DFT results

TiHfPbSrO₆ (space group Pmmm, No. 47), -3% (001) biaxial strain by DFT (LDA) => conduction-band effective mass 0.69 mₑ
NiAl2 (space group P-3m1) by optB88-vdW => D(E) averaged from about 0.2 eV below to about 0.2 eV above EF 0.410 states/eV per atom
HfSiS (space group P4/nmm, No. 129), (001) plane strained biaxially by +2%, remaining dimensions unchanged by mBJ => calculated direct band gap 0.402 eV
HfTiCN (space group P4/mmm, No. 123), uniaxial strain ε = +1.6% along [001] by DFT-r2SCAN => V/N 11.2 Å³ per atom
PbF₄ (lead fluoride) (space group I4/mmm, No. 139) by HSEsol => calculated direct band gap 3.806 eV
HfBaCCl (space group R3m, No. 160) by revTPSS => D(E) averaged from about 0.2 eV below to about 0.2 eV above EF 0.353 states/eV per atom, mean magnitude of the group velocity on the Fermi surface 5.110 10⁵ m/s
SnSi₅ (tin silicide) (space group P3m1, No. 156) by GFN1-xTB (tight binding) => arithmetic mean of the Voigt and Reuss shear moduli 36.20 GPa, isotropic Young's modulus in the Voigt–Reuss–Hill (VRH) scheme 93.74 GPa, C11 126.9 GPa, C12 50.33 GPa, C13 44.65 GPa, C33 152.7 GPa
Ti₂CTe₂ (space group I4/mmm, No. 139) by r2SCAN+rVV10 => lowest q = 0 optical phonon frequency ν_opt (minus sign if imaginary) 98.71 1/cm
rock-salt ScS by DFT (LDA) => bulk modulus B0 124 GPa
ordered ScTa₀.₅Nb₀.₅O₄ (space group P2, No. 3), applied [010]–[100] shear of +6.75% by PET-OMat-S (machine-learned potential) => strain energy 10.43 meV/atom, stress in shear 4.160 GPa
TaNbS₅ (tantalum niobium sulfide) (space group Pm, No. 6) by rSCAN => D(E) averaged from about 0.2 eV below to about 0.2 eV above EF 0.545 states/eV per atom
La₃AlO₆ (lanthanum aluminum oxide) (space group Amm2, No. 38) by DFT-PBE => mass density 6.005 g/cm3, average nearest-neighbor distance ⟨dNN⟩ 2.128 Å, lattice parameter a 3.872 Å, lattice parameter b 9.648 Å, c-axis length 7.991 Å, average nearest-neighbor distance at the 4-coordinate Al site 1.919 Å
Ti-Mo-Al compound TiMoAl₆ (space group P4/mmm, No. 123) by DFT-PBE => electronic DOS g(EF) 0.344 states/eV per atom
TiNiSi₄ (titanium nickel silicide) (space group P4/mmm, No. 123) by DFT-PBEsol => V/N 14.4 Å³ per atom
Y-Pd-Al-Bi compound Y₄Pd₄AlBi (space group P4/m, No. 83) by DFT-PBE => lattice parameter a 7.592 Å, c-axis length 3.877 Å, mass density 7.559 g/cm3, average nearest-neighbor distance ⟨dNN⟩ 2.849 Å
InCu₃O₂ (indium copper oxide) (space group R-3m, No. 166), +1.2% (0001) biaxial strain by DFT-PBEsol => V/N 15.5 Å³ per atom
TaTiSi2 (space group Cmmm) by LDA (VWN) => D(E) averaged from about 0.2 eV below to about 0.2 eV above EF 0.565 states/eV per atom
CdSiCS (space group P3m1), -1.5% uniaxial strain along [0001], other dimensions held by DFT-PBEsol => lowest q = 0 optical phonon frequency ν_opt (minus sign if imaginary) 74.59 1/cm
HfWO₅ (hafnium tungsten oxide) (space group Pm, No. 6), +1% (001) biaxial strain by PET-OMAD-S (machine-learned potential) => strain energy 2.635 meV/atom, direction-averaged in-plane stress σip (positive for tension) 3.052 GPa
ordered CdS₀.₅Se₀.₅ (space group R3m, No. 160) by PET-OMat-S (machine-learned potential) => V/N 28.0 Å³ per atom
HfSnSiO₆ (space group P2, No. 3), uniaxial strain ε = +1.5% along [010] by DFT (LDA) => conduction-band effective mass 0.77 mₑ
Zn₃BeS₃Se (space group P3m1, No. 156) by PET-OMat-S (machine-learned potential) => V/N 19.6 Å³ per atom
AlIn₂P₂As (space group P3m1, No. 156) by revTPSS => hole eff. mass (directional harmonic avg.) 0.168 mₑ
AlSb (space group F-43m), +0.8% biaxial strain in the (001) plane by DFT-PBEsol => strain energy 0.925 meV/atom, direction-averaged in-plane stress σip (positive for tension) 0.629 GPa